Simulation summary

ωB97M-V/SMD//B3LYP-D4 with 12 explicit outer waters and a learned potential's vibrations run on aqueous conversion of [Hg(C2O4)(OH)(H2O)]⁻ (seesaw, singlet, ligand bound by 2 carboxyl O) to [Hg(C2O4)(OH)]⁻ (T-shaped, singlet, ligand bound by 2 carboxyl O), balanced by liquid water; ligand, in any protonation state: oxalate (remark: not checked against measurements; unsure by about 10 kJ/mol) finished: standard ΔG at 25 °C = 14.0 kJ/mol